First-principles data

Within SCAN+rVV10, Bi substituting for Te in MgCd3Se2Te2 (Cmm2) (1 in 8) (remark: doubtful: the moment doesn't fit the electron count, so bands are partly filled on this k-mesh) is found to have a net magnetic moment of the simulation cell (spin only) of 0.713 Bohr magnetons and a largest atomic spin magnetic moment of 0.145 Bohr magnetons.

Within DFT (PBEsol), a substitutional tin impurity at the iodine site (site 2 of 2) in a sheet of InLiI$_{4}$O$_{12}$ (1 in 8) is found to have a net magnetic moment of the simulation cell (spin only) of 1 Bohr magnetons and a largest atomic spin magnetic moment of 0.493 Bohr magnetons.

Within r2SCAN meta-GGA, a substitutional selenium impurity at the tin site in antiperovskite SnSr$_{3}$O (1 in 8) is found to have a net magnetic moment of the simulation cell (spin only) of 0.000 Bohr magnetons and a largest atomic spin magnetic moment of 0.000 Bohr magnetons.

A neutral Ni vacancy in Co4Ni3 (P63/m) (28-atom cell) was studied in r2SCAN meta-GGA (remark: doubtful), where its net magnetic moment of the simulation cell (spin only) equals 37.32 Bohr magnetons.

Within HSE06 hybrid DFT, a substitutional nitrogen impurity at the oxygen site in CuRh$_{2}$O$_{4}$ (copper rhodium oxide) (Fd$\bar{3}$m, cubic) (1 in 16) is found to have a net magnetic moment of the simulation cell (spin only) of 3 Bohr magnetons and a largest atomic spin magnetic moment of 0.726 Bohr magnetons.

Within r2SCAN meta-GGA, a substitutional tellurium impurity at the silver site in wurtzite-stannite SnHgAg$_{2}$Se$_{4}$ (1 in 8) is found to have a net magnetic moment of the simulation cell (spin only) of 1 Bohr magnetons and a largest atomic spin magnetic moment of 0.354 Bohr magnetons.

Sn substituting for Bi in Ca2AlBiO6 (P21/c) (1 in 4) was studied in r2SCAN meta-GGA, where its net magnetic moment of the simulation cell (spin only) equals 1 Bohr magnetons and its largest atomic spin magnetic moment equals 0.147 Bohr magnetons.

A substitutional sodium impurity at the silicon site in stishovite (silica) (P4$_{2}$/mnm, tetragonal) (1 in 16) was studied in EV93 (remark: doubtful: the moment doesn't fit the electron count, so bands are partly filled on this k-mesh), where its net magnetic moment of the simulation cell (spin only) equals 1.919 Bohr magnetons and its largest atomic spin magnetic moment equals 0.224 Bohr magnetons.

Sb substituting for Te in InBiTe (Pnma) (1 in 8) was studied in r2SCAN meta-GGA (remark: doubtful), where its net magnetic moment of the simulation cell (spin only) equals 0.333 Bohr magnetons and its largest atomic spin magnetic moment equals 0.070 Bohr magnetons.

In substituting for Se (site 2 of 2) in gamma-GaSe (R3m) (1 in 14) was studied in MS0, where its net magnetic moment of the simulation cell (spin only) equals 0.970 Bohr magnetons and its largest atomic spin magnetic moment equals 0.147 Bohr magnetons.

A substitutional aluminum impurity at the germanium site in GaNaGeS$_{4}$ (I$\bar{4}$, tetragonal) (1 in 4) was studied in DFT-LDA, where its net magnetic moment of the simulation cell (spin only) equals 0.927 Bohr magnetons and its largest atomic spin magnetic moment equals 0.158 Bohr magnetons.

A neutral missing molybdenum atom in molybdenum tetrabromide (C2/m, monoclinic) (30-atom cell) was studied in DFT-LDA (remark: doubtful: the cell, or its vacuum, may be too small for this result), where its net magnetic moment of the simulation cell (spin only) equals 1.935 Bohr magnetons and its largest atomic spin magnetic moment equals 0.731 Bohr magnetons.

Within r2SCAN+rVV10, a substitutional gallium impurity at the lead site in BaPbHf$_{2}$O$_{6}$ (barium lead hafnium oxide) (Amm2, orthorhombic) (1 in 4) is found to have a net magnetic moment of the simulation cell (spin only) of 1 Bohr magnetons and a largest atomic spin magnetic moment of 0.226 Bohr magnetons.

A substitutional cadmium impurity at the thallium site in RbTlI$_{2}$ (rubidium thallium iodide) (R$\bar{3}$m, rhombohedral) (1 in 7) was studied in r2SCAN meta-GGA, where its net magnetic moment of the simulation cell (spin only) equals 1 Bohr magnetons and its largest atomic spin magnetic moment equals 0.543 Bohr magnetons.

A neutral Mg vacancy in MgIn2HfO6 (R3) (40-atom cell) was studied in PBEsol+SOC, where its net magnetic moment of the simulation cell (spin only) equals 1.998 Bohr magnetons, its largest atomic spin magnetic moment equals 0.280 Bohr magnetons and its largest single-atom μ$_{orb}$ (magnitude) equals 0.003 Bohr magnetons.

Within DFT (PBEsol), a neutral Zn-on-Al antisite in Zn2CrAl3O8 (R-3m) (28-atom cell) is found to have a net magnetic moment of the simulation cell (spin only) of 5 Bohr magnetons and a largest atomic spin magnetic moment of 2.140 Bohr magnetons.

Cu substituting for Cd in Cs3CdH5 (I4/mcm) (1 in 4) was studied in r2SCAN meta-GGA, where its net magnetic moment of the simulation cell (spin only) equals 1 Bohr magnetons and its largest atomic spin magnetic moment equals 0.371 Bohr magnetons.

Within DFT (PBEsol), As substituting for S (next to 2 Ac and 1 Y) in Cs2AcYS4 (P2/m) (1 in 16) is found to have a net magnetic moment of the simulation cell (spin only) of 1 Bohr magnetons and a largest atomic spin magnetic moment of 0.504 Bohr magnetons.

A substitutional fluorine impurity at the oxygen site in molybdenum dioxide (Fm$\bar{3}$m, cubic) (1 in 32) was studied in r2SCAN-L, where its net magnetic moment of the simulation cell (spin only) equals 31 Bohr magnetons and its largest atomic spin magnetic moment equals 1.760 Bohr magnetons.

Within mBEEF, a substitutional chlorine impurity at the oxygen site (6-fold site) in Ba$_{3}$SrNb$_{2}$O$_{9}$ (barium strontium niobium oxide) (P$\bar{3}$m1, trigonal) (1 in 18) (remark: doubtful: the moment doesn't fit the electron count, so bands are partly filled on this k-mesh) is found to have a net magnetic moment of the simulation cell (spin only) of 0.859 Bohr magnetons and a largest atomic spin magnetic moment of 0.219 Bohr magnetons.

Within r2SCAN meta-GGA, a substitutional lanthanum impurity at the strontium site (10-fold site) in AlSr$_{3}$O$_{4}$F (I4/mcm, tetragonal) (1 in 12) (remark: doubtful: the moment doesn't fit the electron count, so bands are partly filled on this k-mesh) is found to have a net magnetic moment of the simulation cell (spin only) of 0.889 Bohr magnetons and a largest atomic spin magnetic moment of 0.363 Bohr magnetons.

N substituting for O (site 1 of 2) in MgMn2SnO6 (R3) (1 in 24) was studied in AK13, where its net magnetic moment of the simulation cell (spin only) equals 31 Bohr magnetons and its largest atomic spin magnetic moment equals 4.379 Bohr magnetons.

A neutral copper antisite on the tin site in CuSnBiSe$_{3}$ (copper tin bismuth selenide) (P2$_{1}$/m, monoclinic) (24-atom cell) was studied in DFT (PBEsol) (remark: doubtful), where its net magnetic moment of the simulation cell (spin only) equals 0.160 Bohr magnetons and its largest atomic spin magnetic moment equals 0.034 Bohr magnetons.

A neutral missing chromium atom in chromium triiodide (P$\bar{3}$1m, trigonal) (24-atom cell) was studied in optB88-vdW, where its net magnetic moment of the simulation cell (spin only) equals 12 Bohr magnetons and its largest atomic spin magnetic moment equals 2.951 Bohr magnetons.

Neutral lithium in an interstitial position in yttrium fluoride (P$\bar{3}$c1, trigonal) (24-atom cell) was studied in DFT (PBEsol), where its net magnetic moment of the simulation cell (spin only) equals 1 Bohr magnetons and its largest atomic spin magnetic moment equals 0.115 Bohr magnetons.

Within r2SCAN+rVV10, a substitutional indium impurity at the thallium site in AgTl$_{2}$CrCl$_{6}$ (silver thallium chromium chloride) (C2/m, monoclinic) (1 in 8) is found to have a net magnetic moment of the simulation cell (spin only) of 12 Bohr magnetons and a largest atomic spin magnetic moment of 2.825 Bohr magnetons.

A substitutional ruthenium impurity at the vanadium site in cubic zirconium vanadate (Pa$\bar{3}$, cubic) (1 in 8) was studied in r2SCAN+rVV10, where its net magnetic moment of the simulation cell (spin only) equals 1 Bohr magnetons and its largest atomic spin magnetic moment equals 0.471 Bohr magnetons.

Within TASK, a neutral missing germanium atom in In$_{2}$CdGeN$_{4}$ (I$\bar{4}$2m, tetragonal) (32-atom cell) is found to have a net magnetic moment of the simulation cell (spin only) of 4 Bohr magnetons and a largest atomic spin magnetic moment of 0.691 Bohr magnetons.

Ca substituting for Ba in BaOsF6 (R-3m) (1 in 4) was studied in r2SCAN+rVV10, where its net magnetic moment of the simulation cell (spin only) equals 8 Bohr magnetons and its largest atomic spin magnetic moment equals 1.205 Bohr magnetons.

A substitutional manganese impurity at the cobalt site in Fe$_{2}$Co intermetallic (I4/mmm, tetragonal) (1 in 9) was studied in r2SCAN meta-GGA (remark: doubtful), where its net magnetic moment of the simulation cell (spin only) equals 66.43 Bohr magnetons.

Within optB88-vdW, a substitutional arsenic impurity at the sulfur site (site 3 of 3) in CdMgSSe (P3m1, trigonal) (1 in 9) is found to have a net magnetic moment of the simulation cell (spin only) of 1 Bohr magnetons and a largest atomic spin magnetic moment of 0.537 Bohr magnetons.

Within BEEF-vdW, Nb substituting for W in a sheet of Ag2WSe4 (1 in 4) (remark: doubtful) is found to have a net magnetic moment of the simulation cell (spin only) of 0.500 Bohr magnetons and a largest atomic spin magnetic moment of 0.052 Bohr magnetons.